First-principles data

We ran r2SCAN meta-GGA on the B-type yttrium oxide(010) surface (top layer Y2O3, then Y2O3) and found that its displacement of surface yttrium atoms away from the middle of the slab is -0.12 Å.